First-principles data

[r²SCAN] wurtzite GaN (space group P63mc), P on N's site next to a vacancy of Ga, net spin 0 μB at charge -1 and 1 μB at charge -2 (remark: the same atoms are lower as another defect; such values missed their lab check): photoluminescence linewidth at 0 K for recombination of a valence-band hole with the defect in charge state -2 = 0.30 eV
[DD-r2SCAN] monoclinic HfO2 (space group P21/c), In on Hf's site next to Nb on Hf's site, net spin 0 μB at charge 0 and 1 μB at charge -1 (remark: such values missed their lab check): emission FWHM at 0 K for electron capture in charge state 0 = 0.59 eV